First-principles data

| compound | symmetry | method | hole effective mass in the lightest direction [m0] | m_h* along the heaviest direction [m0] | energy separation between the highest and second-highest valence bands at the VBM k-point [eV] | min[E_CB2(k) − E_CB1(k)] for k near the CBM (r2SCAN) [eV] | smallest energy separation to the next band among states near the valence band maximum [eV] |
|---|---|---|---|---|---|---|---|
| cubic BaSnO3 | Pm-3m, cubic | a calculation of effective masses (r²SCAN on HSE06's structure, without spin-orbit coupling) | 1.93 | 1.93 | 0.00 | 3.84 | 0.00 |